Task: estimate the ωB97M-V//r2SCAN+rVV10 result for the etch step (*N)2(*NH)SiF + H2(g) → (*N)2SiHF···*NH2 (H2 adding across the Si-N back bond (to *NH)) on β-Si$_{3}$N$_{4}$(0001) with 6.0 × 10^14 cm⁻² NH$_{2}$ and 6.0 × 10^14 cm⁻² NH (1.50 nm² cell) (remark: not checked against measurements).
Answer: adsorption energy before reaction (negative if bound) -0.04 eV and reaction energy (from the separated reactants to the product) 1.79 eV